{"formula": "Mg2Pd4AuBi", "sg": "R-3m, No. 166", "case": "(11-20) surface, 6.8 Å film", "xc": "HSE12s", "calculated E_g [eV]": 0.0}
{"formula": "ordered RbNa0.5Li0.5CuAs", "sg": "Pm, No. 6", "xc": "AM05", "calculated E_g [eV]": 0.6}
{"formula": "TiSi (titanium monosilicide)", "sg": "C2/c, No. 15", "xc": "hybrid DFT (HSE06)", "calculated E_g [eV]": 0.0, "measured": "TiSi (Pnma): band gap = 0 eV (metallic, no gap)"}
{"formula": "Hf4VC5", "sg": "I4/mmm, No. 139", "case": "(110) surface, 9.1 Å film", "xc": "r2SCAN+SOC", "calculated E_g [eV]": 0.0}
{"formula": "V2CSn MAX phase", "case": "(11-20) surface, 6.2 Å film", "xc": "HISS", "calculated E_g [eV]": 0.0}
{"formula": "Y4RuIr2", "sg": "R-3m, No. 166", "case": "(0001) surface, 15.5 Å film", "xc": "hybrid DFT (HSE06)", "calculated E_g [eV]": 0.0}
{"formula": "Sc5Co2", "sg": "C2/c", "xc": "hybrid DFT (HSE06)", "calculated E_g [eV]": 0.0}
{"formula": "CaRuO3", "sg": "Pnma", "case": "(001) surface, 5.3 Å film", "xc": "PBEsol+DMFT", "calculated E_g [eV]": 0.0, "measured": "bulk CaRuO3 (Pnma): band gap = 0 eV (a metal, no gap)"}
{"formula": "SrZnGa", "sg": "Imm2", "case": "(100) surface, 9.2 Å film", "xc": "DFT (r2SCAN)", "calculated E_g [eV]": 0.0}
{"formula": "Ga4TeSe2S", "sg": "Pm", "xc": "HSE06+D3(BJ)", "calculated E_g [eV]": 1.6}
{"formula": "TiCu2", "sg": "P6/mmm", "case": "(10-10) surface, 10.9 Å film", "xc": "hybrid DFT (HSE06)", "calculated E_g [eV]": 0.0}
{"formula": "CaAlF6", "sg": "Fm-3m, No. 225", "case": "(001) surface, 4.0 Å film", "xc": "DFT-PBEsol", "calculated E_g [eV]": 0.0}